CoGeNiSi (Pmm2, #25) | PET-OMat-S (machine-learned potential) (remark: doubtful: it relaxed to a cell whose proportions differ from the given one's by over 8%; without LO-TO splitting) | highest zone-center phonon: 341 cm⁻¹
aluminium antimonide (AlSb), +3% equibiaxial strain in (111) | GGA-PBE | calculated smallest direct gap: 0.767 eV; vs measured: AlSb (F-43m): smallest direct gap 2.22 eV (single crystal, 300 K, p-type, electroreflectance)
gallium monotelluride (GaTe), 2D form | SevenNet-0 (machine-learned potential) | mean in-plane Young's modulus of the sheet: 47.82 N/m
MoRuSi (F-43m, #216) | MACE-MPA-0 (machine-learned potential) | volume: 17 Å³ per atom
HfNb3O4S4 (Cmmm, #65) | DFT-LDA | formation energy: -2.2 eV per atom
BaCd2P2 (P-3m1, #164), -0.8% equibiaxial strain in (0001) | GGA-PBE | volume: 26 Å³ per atom
Li2O8V3Zn (P31c, #159) | r²SCAN | magnetic moment: 0.2 μB per atom
La2PbSnO6 (P4/mmm) | r²SCAN | lattice constant a: 4.251 Å | lattice constant c: 8.493 Å | density: 7.569 g/cm³ | mean distance to the nearest neighbour: 2.257 Å
Ba2F10FeHg2 (C2/m, #12) | r²SCAN | largest spin moment on one atom: 3.840 μB
2H-metallic silver, +1.5% biaxial strain parallel to (0001), zero out-of-plane strain | EAM (force field) | lowest optical phonon at the zone centre (negative if imaginary): 76.89 cm⁻¹
SnIn2Se4, sheet | rev-vdW-DF2 | density of states within about 0.2 eV of the Fermi level: 0.273 states/eV per atom
Pb4SSeTe2 (P3m1, #156) | PBE0 | calculated band gap: 2.0 eV
CdCl2 (R-3m), +1% biaxial strain in the (0001) plane | PBE+D3(BJ) | static dielectric constant: 7
Hf3VS8 (P2/m) | DFT-LDA | magnetic moment: 0.1 μB per atom
AlB7N8 (Cmm2, #35), under uniaxial strain of -2% in the [001] direction | GFN1-xTB (tight binding) (remark: doubtful: it relaxed to a cell whose proportions differ from the given one's by over 8%) | hole mass (harmonic mean over directions): 0.984 m_e | energy relative to the unstrained cell: 7.503 meV/atom | uniaxial stress, positive in tension: -11.79 GPa
GeTa (F-43m, #216) | r²SCAN | volume: 25 Å³ per atom
CoF4Mn (Cmm2, #35) | MACE-MPA-0 (machine-learned potential) | bulk modulus: 86 GPa
Sc2Se2Te, sheet | revPBE (remark: doubtful) | electron affinity: 4.7 eV
Al2AsP (Pmn2_1, #31), same cell size and shape as Ga2PAs | GGA-PBEsol | mean distance to the nearest neighbour: 2.378 Å | mean distance from the Al site to its 4 nearest neighbours: 2.402 Å
cinnabar-type mercury monoxide, -0.75% equibiaxial strain in (0001) | GW (G₀W₀@PBE) | calculated band gap: 2.1 eV; vs measured: unstrained HgO (Pnma): band gap 2.21 eV (300 K)
BaO6SrZr2 (Fm-3m, #225) | GGA-PBEsol | Poisson's ratio (Hill average): 0.254 | longitudinal speed of sound in a polycrystal: 7.098 km/s | transverse speed of sound in a polycrystal: 4.076 km/s | elastic Debye temperature: 554.2 K
TcN (P63/mmc) | GGA-PBEsol | density of states within about 0.2 eV of the Fermi level: 0.649 states/eV per atom | mean Fermi velocity: 5.487 10⁵ m/s
ZrNBr (Pmmn), on the lattice of ZrNI | PBE+D3(BJ) | lowest optical phonon at the zone centre (negative if imaginary): 43.92 cm⁻¹ | mean electronic relative permittivity: 5.232 | long-wavelength refractive index (mean over directions): 2.287
Cu2S3Sc2Se (C2, #5), under uniaxial strain of -1% in the [100] direction | PBE0 | calculated smallest direct gap: 3.065 eV